{"formula": "Ge3SiO8", "sg": "Pmm2", "xc": "DFT (PBE)", "ΔH_f [eV atom⁻¹]": -1.84}
{"formula": "InGaAl2N4", "sg": "P3m1, No. 156", "xc": "DFT (PBEsol)", "ΔH_f [eV atom⁻¹]": -0.84}
{"formula": "Sr2BiNbO6", "sg": "P4/mmm, No. 123", "xc": "DFT (PBEsol)", "ΔH_f [eV atom⁻¹]": -2.36}
{"formula": "HfW2Mo3C6", "sg": "P3m1", "xc": "r2SCAN meta-GGA", "ΔH_f [eV atom⁻¹]": -0.20}
{"formula": "Ag7In3", "sg": "C2, No. 5", "xc": "DFT (PBE)", "ΔH_f [eV atom⁻¹]": -0.04}
{"formula": "TaNb2CN2", "sg": "C2", "xc": "PET-OMat-S (machine-learned potential)", "ΔH_f [eV atom⁻¹]": -0.91}
{"formula": "Ag2CoNiF7", "sg": "C2/m, No. 12", "xc": "PBE+U", "ΔH_f [eV atom⁻¹]": -1.91}
{"formula": "TaWNi6", "sg": "P-6m2, No. 187", "xc": "r2SCAN meta-GGA", "ΔH_f [eV atom⁻¹]": -0.16}